| Compound | Space group | System | Theory | Remark | Result |
|---|---|---|---|---|---|
| β-Si3N4(0001) with a NH2 coverage of 6.0 nm⁻² and a NH coverage of 6.0 nm⁻² | - | etch step (*N)SiF3 + HF(g) + HF(g) → *NH + HF(g) + SiF4(g) (HF breaking the last Si-N back bond, with a second HF as the proton's relay; once the site has reacted with 2 HF; the site also has a dative bond), cell area 1.50 nm² | rev-vdW-DF2//r2SCAN+rVV10 | r2SCAN+rVV10 missed its lab check on barriers; a higher saddle may lie on the way; a lower path may exist; the reference surface relaxed to a lower form; the saddle covers only a later part of the step | apparent activation barrier relative to the separated reactants 0.50 eV |
| Ta2AlC | P6_3/mmc | Re diffusion via vacancies, substituting for Al, as a complex with a vacant Al site | r2SCAN | this method missed its lab check; diffusion in real samples may be far faster | activation energy for diffusion including the vacancy formation energy relative to bulk aluminum 4.33 eV |
| MgZnO2 (Pmc21) with 12.5% of the Mg sites occupied by Si (2.6×10²¹ cm⁻³) | - | ordered alloy, periodically repeated neutral dopants, lattice constants fixed at the undoped r2SCAN values, no SOC | r2SCAN | not checked against measurements | rms electron–impurity matrix element times supercell volume at momentum transfer 0.96 Å⁻¹, 1.88 eV from the band edge 34 eV Å³ |
| reaction Ir(C2H4)2(acac)* → Ir(C2H4)(acac)* + C2H4* on Ir(111) precovered with 5.6 NH per nm² | - | 1.61 nm² cell, acac: acetylacetonate | RPBE//rev-vdW-DF2 | the layer has a lower arrangement that the search missed; the layer rearranges into a higher form than its reference, and a lower one may exist; the search may have missed a lower arrangement of the layer; the clean surface's value is doubtful; it binds differently on the clean surface | coverage-induced shift of the transition-state energy from its clean-surface value, both relative to the gas phase 1.79 eV |
| zinc-blende gallium arsenide | F-43m | Zn-Si pair (ZnGa–SiAs), charge -1, spin 1/2, about C3v symmetry, nucleus: Ga with 4 As at 2.45 to 2.46 Å, 6.14 Å from the atom with the most spin, mean of 3 alike | r2SCAN on HSE06 geometries | the isotropic part lacks core polarization; in a test radical the isotropic part was over 25% off the all-electron value | ⁶⁹Ga isotropic hyperfine coupling 9.21 MHz; dipolar hyperfine coupling T(⁶⁹Ga) (A∥ = A_iso + 2T) 2.54 MHz |
| amorphous phase of GeO2 | - | one He atom, at one cell's bottleneck, in a ring of 8 Ge and 8 O atoms, centred 1.98 Å from the nearest atom of the undisturbed glass, closest contact He to O 2.28 Å | rev-vdW-DF2 on r2SCAN+rVV10 geometries | not checked against measurements; a learned potential made the glass | permeation energy barrier ΔE_perm (top of the easiest pathway through the glass, with the free gas as zero) 0.50 eV; diffusion activation energy E_D (maximum along the most favourable pathway through the glass, measured from the most stable site) 0.56 eV |
| Al7BN8 | Cm | Fe on the Al site (FeAl), alloy with ordered site occupancy, 4b crystallographic site with 4 adjacent nitrogen atoms, 1.90 Å away on average | HSE06 | less sure for a partly filled d or f shell; the host's gap may be too narrow; this method missed its lab check | transition level ε(2+/0) measured from the VBM 0.53 eV; transition level ε(2+/0) measured down from the CBM 4.52 eV; acceptor ionization energy (0/−) 2.92 eV; transition level ε(0/−) measured down from the CBM 2.13 eV |
| polar Pca2₁ phase of Hf0.5Zr0.5O2 with 3.12 cat.% Sr and compensating vacancies on 1.56% of O sites | - | Zr16Hf15SrO63 SQS (one configuration), (111) film strained biaxially by -1%, collective polarization reversal with role reversal of polar and spacer layers | r2SCAN | not checked against measurements | switching barrier E_b 53.5 meV per formula unit; total energy change on polarization reversal with the dopant configuration frozen 23.7 meV per formula unit; ferroelectric polarization P_s along c, half of the total reversal 2P_s 48.6 μC/cm2 |